Computed values

- amorphous InGaZnO4 of low density (5.24 g/cm³), O atom (bonded to 2 In and 1 Zn; to 2 In, 1 Ga and 1 Zn without the defect; 2.17 Å from the defect) at interstitial H (charge +1; as a hydroxyl; nearest metals Zn at 2.5 Å, Zn at 2.5 Å, In at 2.8 Å, In at 2.8 Å and Ga at 2.9 Å): LAK on r2SCAN geometries (remark: such values missed their lab check; a learned potential made the glass; includes a lasting rearrangement of the glass) ¹⁷O C_Q 2.35 MHz